{"compound": "(112) SnCrRh2 surface", "space_group": "I4/mmm", "system": "outermost layer SnCrRh2, subsurface SnCrRh2", "method": "r2SCAN", "Rh surface-atom displacement along the outward normal, referenced to the slab center [Å]": -0.15, "Sn surface-atom displacement along the outward normal, referenced to the slab center [Å]": 0.16, "Cr surface-atom displacement along the outward normal, referenced to the slab center [Å]": -0.03}
{"compound": "(100) La2Se2S surface", "space_group": "Cmc2_1", "system": "outermost layer La2Se2S, subsurface La2Se2S", "method": "r²SCAN+rVV10", "S surface-atom displacement along the outward normal, referenced to the slab center [Å]": 0.55}